Simulation summary

[HSE] KAgCrCl6 (C2): maximum absolute site-projected moment within Cr spheres = 2.73 μ_B, maximum absolute site-projected moment within Ag spheres = 0.42 μ_B, maximum absolute site-projected moment within Cl spheres = 0.12 μ_B
[HSE] FeAmI6 (C2/m): maximum absolute site-projected moment within Am spheres = 5.90 μ_B, maximum absolute site-projected moment within Fe spheres = 3.97 μ_B, maximum absolute site-projected moment within I spheres = 0.14 μ_B
[HSE] Pd3CuAg4O8 (No. 12): maximum absolute site-projected moment within Cu spheres = 0.47 μ_B, maximum absolute site-projected moment within Pd spheres = 0.23 μ_B, maximum absolute site-projected moment within O spheres = 0.16 μ_B, maximum absolute site-projected moment within Ag spheres = 0.14 μ_B
[HSE] W6Ti7O30 (No. 1): maximum absolute site-projected moment within W spheres = 0.77 μ_B
[HSE] CuCr2O7·2H2O (No. 14): maximum absolute site-projected moment within Cu spheres = 0.78 μ_B
[HSE] Ag2Rb2F5 (No. 123): maximum absolute site-projected moment within Ag spheres = 0.32 μ_B
[HSE] NpFeAg2O6 (No. 12): maximum absolute site-projected moment within Fe spheres = 4.03 μ_B
[HSE] CoNiMg6O8 (No. 123): maximum absolute site-projected moment within Co spheres = 2.60 μ_B, maximum absolute site-projected moment within Ni spheres = 1.68 μ_B
[HSE] PaBa3F10 (No. 63): maximum absolute site-projected moment within Pa spheres = 0.80 μ_B
[HSE] RbSr2Cr2F11 (I4/mmm): maximum absolute site-projected moment within Cr spheres = 2.39 μ_B
[HSE] Mn4Mg3O7 (No. 71): maximum absolute site-projected moment within Mn spheres = 4.21 μ_B
[HSE] HgNa2F6 (No. 58): maximum absolute site-projected moment within Hg spheres = 0.60 μ_B, maximum absolute site-projected moment within F spheres = 0.24 μ_B
[HSE] Ni3Fe2VP6O24 (No. 146): maximum absolute site-projected moment within Fe spheres = 4.14 μ_B, maximum absolute site-projected moment within Ni spheres = 1.72 μ_B
[HSE] CrBaF6 (No. 12): maximum absolute site-projected moment within Cr spheres = 1.63 μ_B
[HSE] MgCuO2 (No. 11): maximum absolute site-projected moment within Cu spheres = 0.72 μ_B, maximum absolute site-projected moment within O spheres = 0.15 μ_B
[HSE] Ba2CaCo2O6 (R-3m): maximum absolute site-projected moment within Co spheres = 2.76 μ_B, maximum absolute site-projected moment within O spheres = 0.29 μ_B